DFT results

Al3 Cu1 Pt1 (P$\bar{3}$m1) by DFT-PBEsol (remark: doubtful: it includes the strain energy of another functional's geometry) -> E$_{f}$ -0.6 eV/atom
Al3 La1 Pd2 (P6/mmm) by DFT-PBEsol -> E$_{f}$ -0.8 eV/atom
Cd1 Mn1 Se2 (P$\bar{3}$m1) by DFT-PBE (remark: not the ground state) -> E$_{f}$ -0.4 eV/atom
ordered SnS$_{1.25}$Se$_{0.75}$ (Cm), ordered, space group Cm, 46% unlike pairs by DFT-r2SCAN (remark: doubtful: it includes the strain energy of another functional's geometry) -> E$_{f}$ -0.4 eV/atom
LiAg (Cmcm) by TPSS (remark: doubtful: it includes the strain energy of another functional's geometry) -> E$_{f}$ -0.1 eV/atom
S8 Sn3 Zr1 (Pm) by DFT (LDA) (remark: doubtful: it includes the strain energy of another functional's geometry) -> E$_{f}$ -0.8 eV/atom
CuBS2 (I-42d) by MACE-MPA-0 (machine-learned potential) -> E$_{f}$ -0.3 eV/atom
O6 Sn1 Sr2 Zr1 (P4/mmm) by PW91 -> E$_{f}$ -2.8 eV/atom
KNbSe3 (R3m) by SCAN (remark: doubtful: it includes the strain energy of another functional's geometry) -> E$_{f}$ -0.9 eV/atom
Sn2InNbO6 (Amm2) by SevenNet-0 (machine-learned potential) -> E$_{f}$ -1.8 eV/atom
Re1 Se4 W1 (P$\bar{6}$m2) by PET-OMat-S (machine-learned potential) (remark: doubtful: it includes the strain energy of another functional's geometry) -> E$_{f}$ -0.3 eV/atom
Bi1 Br6 Cs2 Tl1 (Fm$\bar{3}$m) by SevenNet-l3i5 (machine-learned potential) -> E$_{f}$ -1.3 eV/atom
K2SnSe3 (P-1) by DFT-PBEsol -> E$_{f}$ -0.9 eV/atom
NbAs (niobium monoarsenide) (I4$_{1}$md) by DFT-PBE (remark: doubtful: it includes the strain energy of another functional's geometry) -> E$_{f}$ -0.7 eV/atom
ordered Mo$_{0.5}$W$_{0.5}$Te$_{2}$ (P$\bar{6}$m2) by TPSS (remark: doubtful: it includes the strain energy of another functional's geometry) -> E$_{f}$ -0.2 eV/atom
Na2BaV4O12 (P4/mmm) by PBE+U -> E$_{f}$ -2.4 eV/atom
Dy1 Ge6 Ni3 Pr2 (R$\bar{3}$m) by DFT-PBE -> E$_{f}$ -0.5 eV/atom
K1 La1 O6 Ti2 (Amm2) by DFT-PBE -> E$_{f}$ -3.1 eV/atom
Ba2CuWO6 (I4/m) by DFT-PBE (remark: doubtful: it includes the strain energy of another functional's geometry) -> E$_{f}$ -2.4 eV/atom
MgSiSb2 (R-3m) by PET-OMAD-S (machine-learned potential) -> E$_{f}$ 0.0 eV/atom
ZrOS (zirconium oxide sulfide) (F$\bar{4}$3m) by DFT-r2SCAN -> E$_{f}$ -2.1 eV/atom
Co1 Fe2 Ga1 (Fm$\bar{3}$m) by DFT-PBE (remark: doubtful: it includes the strain energy of another functional's geometry) -> E$_{f}$ 0.0 eV/atom
Pb2SnS3 (P-3m1) by PET-OMat-S (machine-learned potential) -> E$_{f}$ -0.5 eV/atom
Fe1 Mn3 P8 (P2/m) by DFT-PBE -> E$_{f}$ -0.5 eV/atom
Al2 As1 Sr1 Zn1 (P3m1) by LAK (remark: doubtful: it includes the strain energy of another functional's geometry) -> E$_{f}$ -0.3 eV/atom
Al1 N7 Y6 (C2/m) by DFT-PBE -> E$_{f}$ -1.5 eV/atom
Cu8 Eu1 Pb3 Sr2 (Pnnm) by PBE+U -> E$_{f}$ -0.1 eV/atom
Pb3ZrTi2O9 (Pm) by DFT-PBEsol -> E$_{f}$ -2.4 eV/atom
Cd1 S2 Sn1 (P4mm) by DFT-PBEsol (remark: doubtful: it includes the strain energy of another functional's geometry) -> E$_{f}$ -0.3 eV/atom
Bi1 Sb2 Se3 (P3m1) by revPBE+D3(BJ) (remark: doubtful: it includes the strain energy of another functional's geometry) -> E$_{f}$ -0.3 eV/atom
Co3Pd2Ge2Si3 (Cmmm) by AM05 (remark: doubtful: it includes the strain energy of another functional's geometry) -> E$_{f}$ -0.3 eV/atom
Co3 Ir1 Si4 (R3) by optB88-vdW (remark: doubtful: it includes the strain energy of another functional's geometry) -> E$_{f}$ -0.5 eV/atom